| crystal | symmetry | system | functional | remark | result |
|---|---|---|---|---|---|
| LuNbO₄ (lutetium niobate) | P2/c | - | HSE06+BSE | doubtful | electron–hole binding energy of the lowest direct excitonic state 0.921 eV; 589 nm refractive index with excitonic contributions included 2.269 |
| BaSiF6 | Fm-3m | +4.5% biaxial strain in the (001) plane | r2SCAN meta-GGA | - | min. optical phonon freq. at Γ (imag. as negative) 42.18 cm⁻¹; direction-averaged optical dielectric constant 1.699; zero-frequency electronic refractive index (directional average) 1.304; n_e − n_o 0.010 |
| BaMgSi | P4/nmm | - | HISS | - | calculated band gap E_g 0.0 eV |
| As₂Se₃ (arsenic(III) selenide) | P-3m1 | - | rVV10 | without LO-TO splitting | highest Γ-point phonon frequency 235 cm⁻¹ |
| CoPdNi₂ | R3m | - | LDA+SOC | - | magnetic moment 0.8 Bohr magnetons per atom |
| Y₂OH₄ | R-3m | - | MACE-MPA-0 (machine-learned potential) | - | average volume per atom 10 Å3/atom |
| TaTiW₂ | P2/m | - | DFT (PBEsol) | - | min. optical phonon freq. at Γ (imag. as negative) 125.2 cm⁻¹; dimensionless electron–phonon coupling λ_el-ph 0.665; electron MFP at room temperature 4.511 nm |
| Ge₂Si | Imm2 | - | AM05 | - | calculated lowest direct band-gap energy E_dir 1.031 eV |
| pseudocubic Si₃P₄ | P-43m | - | PBEsol on HSE06 bands + spin-orbit coupling | - | mean mobility of electrons over crystal directions at room temperature 300.9 cm²/Vs; directionally averaged hole mobility at room temperature 122.8 cm²/Vs |
| Sn₇GeAs₈Se₈ | P2 | at 2 GPa | rVV10 | - | average volume per atom 28 Å3/atom |
| ZrTiCo₂Cu₂In₂ | P-4m2 | - | DFT-LDA | doubtful: it includes the strain energy of another functional's geometry | formation energy -0.2 eV/atom |
| Ra2MgCaSe4 | P2/m | on the lattice of Ba2MgCaSe4 | DFT (PBEsol) | - | low-frequency dielectric constant 15 |